Simulation summary

Formula & Case & Method & Remark & v$_L$ along c at constant D [km s⁻¹] \\
\hline
wurtzite Al$_{0.83}$Sc$_{0.17}$N containing 4.17 at.% lutetium relative to total cations & no applied stress, one SQS realization with cell contents Al$_{38}$Sc$_8$Lu$_2$N$_{48}$ & r2SCAN & - & 9.17 \\
wurtzite AlN with In on 4.17% of the cation sites and Y on 4.17% of the cation sites & stress-free, one quasi-random Al44In2Y2N48 cell & r2SCAN & - & 10.21 \\
columnar-ordered La-substituted wurtzite AlN (La on 8.33% of cation sites, filled columns parallel to the c axis) & Al$_{44}$La$_4$N$_{48}$ supercell, cell shape and volume relaxed to zero stress & LDA & - & 10.14 \\
wurtzite AlN with Mg and Zr substituting for 25% and 25% of all cations, respectively, and occupying entire [0001] cation columns & Al$_{24}$Mg$_{12}$Zr$_{12}$N$_{48}$ supercell, cell shape and volume relaxed to zero stress & LDA & - & 7.88 \\
wurtzite GaN co-doped with Zn (25% of cation sites) and Ti (25% of cation sites) & no applied stress, one SQS realization with cell contents Ga$_{24}$Zn$_{12}$Ti$_{12}$N$_{48}$ & HSE06 & not checked against measurements & 7.39 \\
cation-deficient wurtzite AlN with 6.25% of cation sites vacant to compensate Si on 18.8% of cation sites & no applied stress, one SQS realization with cell contents Al$_{36}$Si$_9$N$_{48}$ & r²SCAN+rVV10 & - & 10.80 \\
wurtzite GaN co-doped with Ca (16.7% of cation sites) and Hf (16.7% of cation sites) & (0001) film, in-plane biaxial strain 0%, a single quasi-random Ga$_{32}$Ca$_8$Hf$_8$N$_{48}$ configuration & PBEsol & not checked against measurements & 5.99 \\
wurtzite ZnO containing 66.7 at.% magnesium relative to total cations & (0001) film, in-plane biaxial strain -2%, a single quasi-random Mg$_{32}$Zn$_{16}$O$_{48}$ configuration & PBEsol & not checked against measurements & 7.69 \\
wurtzite GaN co-doped with Be (12.5% of cation sites) and Ti (12.5% of cation sites) & no applied stress, one SQS realization with cell contents Ga$_{36}$Be$_6$Ti$_6$N$_{48}$ & HSE06 & not checked against measurements & 7.83 \\
wurtzite AlN with Gd on 4.17% of the cation sites & stress-free, one quasi-random Al46Gd2N48 cell & r2SCAN & - & 10.32 \\
wurtzite BeO containing 8.33 at.% magnesium relative to total cations & no applied stress, one SQS realization with cell contents Be$_{44}$Mg$_4$O$_{48}$ & HSE06 & not checked against measurements & 11.79 \\
cation-deficient wurtzite GaN with 4.17% of cation sites vacant to compensate Hf on 12.5% of cation sites & no applied stress, one SQS realization with cell contents Ga$_{40}$Hf$_6$N$_{48}$ & LDA & not checked against measurements & 6.66 \\
wurtzite GaN containing 16.7 at.% lanthanum relative to total cations & (0001) film, in-plane biaxial strain 0%, a single quasi-random Ga$_{40}$La$_8$N$_{48}$ configuration & PBEsol & not checked against measurements & 6.65 \\
wurtzite GaN containing 8.33 at.% lanthanum relative to total cations & (0001) film, in-plane biaxial strain +2%, a single quasi-random Ga$_{44}$La$_4$N$_{48}$ configuration & r2SCAN & not checked against measurements & 7.29 \\
wurtzite AlN with Zn on 16.7% of the cation sites and Si on 16.7% of the cation sites & (0001) film at -2% biaxial strain, one quasi-random Al32Zn8Si8N48 cell & LDA & not checked against measurements & 10.61 \\
wurtzite-type GaN containing 8.33 at.% substitutional arsenic on an anion basis & Ga$_{48}$N$_{44}$As$_4$ supercell, cell shape and volume relaxed to zero stress & r²SCAN+rVV10 & not checked against measurements & 7.79 \\
wurtzite AlN containing 33.3 at.% gallium relative to total cations & no applied stress, one SQS realization with cell contents Al$_{32}$Ga$_{16}$N$_{48}$ & HSE06 & - & 9.83 \\
wurtzite AlN co-doped with Ca (8.33% of cation sites) and Zr (8.33% of cation sites) & (0001) film, in-plane biaxial strain -3%, a single quasi-random Al$_{40}$Ca$_4$Zr$_4$N$_{48}$ configuration & r2SCAN & not checked against measurements & 10.11 \\
wurtzite Al0.75Sc0.25N with Si on 18.8% of the cation sites and compensating vacancies on 6.25% of the cation sites & stress-free, one quasi-random Al24Sc12Si9N48 cell & HSE06 & - & 8.75 \\
wurtzite Zn0.67Mg0.33O with Sr on 4.17% of the cation sites & stress-free, one quasi-random Zn30Mg16Sr2O48 cell & LDA & not checked against measurements & 6.66 \\
wurtzite GaN in which Zn replaces 6.25% of the cations and 2.08% of the N sites are left vacant for charge compensation & no applied stress, one SQS realization with cell contents Ga$_{45}$Zn$_3$N$_{47}$ & HSE06 & not checked against measurements & 7.94 \\
wurtzite AlN with Mg on 18.8% of the cation sites and compensating vacancies on 6.25% of the N sites & stress-free, one quasi-random Al39Mg9N45 cell & PBEsol & - & 9.38 \\
wurtzite ZnS containing 16.7 at.% calcium relative to total cations & no applied stress, one SQS realization with cell contents Zn$_{40}$Ca$_8$S$_{48}$ & PBEsol & not checked against measurements & 4.93 \\
wurtzite Al0.67Sc0.33N with Be on 8.33% of the cation sites and O on 8.33% of the anion sites & stress-free, one quasi-random Al28Sc16Be4N44O4 cell & HSE06 & - & 8.59 \\